Simulation summary

According to r2SCAN meta-GGA, the AlAs<sub>4</sub>GaGeHg (101) surface (P222) has a γ<sub>surf</sub> of 0.60 J/m².

According to r2SCAN+rVV10, the AsCs<sub>3</sub>Te<sub>3</sub> (101) surface (P2<sub>1</sub>/c) has a γ<sub>surf</sub> of 0.26 J/m².

According to r2SCAN meta-GGA, the (1-10) surface of Mg2Zr7O16 (P-1) has a γ<sub>surf</sub> of 0.92 J/m².

At the r2SCAN+rVV10 level, a (0001) slab of aluminum hafnium telluride (Al<sub>2</sub>HfTe<sub>4</sub>) (P6<sub>3</sub>/mmc) shows a γ<sub>surf</sub> of 0.13 J/m².

According to r2SCAN+rVV10, the (10-10) surface of HfTaAs2 (P-6m2) has a γ<sub>surf</sub> of 2.16 J/m².

According to DFT (PBEsol), a (10-11) slab of rubidium zinc thallium germanide (Rb<sub>6</sub>ZnTl<sub>6</sub>Ge<sub>6</sub>) (R-3) (remark: perhaps lowered by a distortion) has a γ<sub>surf</sub> of 0.18 J/m².

According to r2SCAN+rVV10, a (001) slab of magnesium mercury cadmium selenide (MgHg<sub>2</sub>CdSe<sub>4</sub>) (I-42m) has a γ<sub>surf</sub> of 0.28 J/m².

According to r2SCAN meta-GGA, a (011) slab of sodium palladium oxide (Na<sub>4</sub>Pd<sub>2</sub>O) (Pmma) has a γ<sub>surf</sub> of 0.23 J/m².

According to r2SCAN meta-GGA, the La<sub>6</sub>Ni<sub>6</sub>P<sub>16</sub>S (100) surface (I-43m) (spin polarization neglected) has a γ<sub>surf</sub> of 1.14 J/m².

At the r2SCAN meta-GGA level, a (01-15) slab of aluminum silicide (Al<sub>3</sub>Si<sub>2</sub>) (R-3m) shows a γ<sub>surf</sub> of 0.76 J/m².

According to r2SCAN+rVV10, the As<sub>2</sub>NiS<sub>4</sub> (100) surface (P2<sub>1</sub>/c) (spin polarization neglected) has a γ<sub>surf</sub> of 0.19 J/m².

At the r2SCAN meta-GGA level, the (101) surface of Ag2SiAs2 (I-42d) shows a γ<sub>surf</sub> of 0.49 J/m².

At the r2SCAN+rVV10 level, a (130) slab of rubidium praseodymium cadmium sulfide (RbPrCdS<sub>3</sub>) (Cmcm) shows a γ<sub>surf</sub> of 0.48 J/m².

At the r2SCAN meta-GGA level, a (331) slab of terbium hafnium oxide (Tb<sub>2</sub>Hf<sub>2</sub>O<sub>7</sub>) (Fd-3m) shows a γ<sub>surf</sub> of 1.34 J/m².

At the r2SCAN meta-GGA level, the (010) surface of TlBi (P21/m) shows a γ<sub>surf</sub> of 0.23 J/m².

At the r2SCAN meta-GGA level, the BNO<sub>12</sub>Ti<sub>6</sub> (20-21) surface (P-6) shows a γ<sub>surf</sub> of 1.13 J/m².

According to r2SCAN meta-GGA, a (001) slab of potassium cobalt germanide (KCo<sub>2</sub>Ge<sub>2</sub>) (I4/mmm) has a γ<sub>surf</sub> of 0.41 J/m².

According to r2SCAN meta-GGA, a (411) slab of thorium antimonide (Th<sub>3</sub>Sb<sub>4</sub>) (I-43d) (remark: may be polar) has a γ<sub>surf</sub> of 1.02 J/m².

At the r2SCAN meta-GGA level, the (101) surface of Ti2Ta2O9 (I41/amd) shows a γ<sub>surf</sub> of 1.04 J/m².

At the r2SCAN meta-GGA level, the CaO<sub>4</sub>S (110) surface (I4<sub>1</sub>/amd) shows a γ<sub>surf</sub> of 0.56 J/m².

At the r2SCAN meta-GGA level, a (101) slab of tantalum tungsten silicide (Ta<sub>2</sub>W<sub>3</sub>Si<sub>10</sub>) (C2/m) shows a γ<sub>surf</sub> of 2.33 J/m².

According to r2SCAN meta-GGA, a (310) slab of nickel gallium oxide (Ni<sub>2</sub>GaO<sub>4</sub>) (Fd-3m) has a γ<sub>surf</sub> of 1.48 J/m².

At the r2SCAN meta-GGA level, the (10-17) surface of ZnInPTe (R3m) shows a γ<sub>surf</sub> of 0.71 J/m².

At the r2SCAN meta-GGA level, the Be<sub>5</sub>Ge<sub>2</sub>N<sub>10</sub>Si<sub>3</sub> (001) surface (P-4m2) shows a γ<sub>surf</sub> of 2.75 J/m².

According to r2SCAN+rVV10, a (118) slab of hafnium silicide (Hf<sub>2</sub>Si<sub>3</sub>) (I-4m2) has a γ<sub>surf</sub> of 2.14 J/m².

At the r2SCAN meta-GGA level, the Cd<sub>3</sub>Li<sub>2</sub>SiTe<sub>6</sub> (112) surface (P1) shows a γ<sub>surf</sub> of 0.23 J/m².

At the r2SCAN+rVV10 level, the As<sub>2</sub>CaIn<sub>4</sub>Sb<sub>2</sub>Sr (001) surface (P2<sub>1</sub>/m) shows a γ<sub>surf</sub> of 0.79 J/m².

At the DFT (PBEsol) level, a (111) slab of VW intermetallic (Cmmm) shows a γ<sub>surf</sub> of 3.51 J/m².

According to r2SCAN+U, the Ni<sub>6</sub>O<sub>8</sub>Si (210) surface (Fm-3m) has a γ<sub>surf</sub> of 1.65 J/m².

According to r2SCAN meta-GGA, a (111) slab of CoNi<sub>2</sub>Pt intermetallic (P4/mmm) has a γ<sub>surf</sub> of 1.91 J/m².

According to r2SCAN meta-GGA, a (111) slab of Cu<sub>7</sub>Ag intermetallic (Pmmm) has a γ<sub>surf</sub> of 1.48 J/m².

At the r2SCAN meta-GGA level, the (102) surface of Cr4C3N (Fmm2) (no spin) shows a γ<sub>surf</sub> of 3.65 J/m².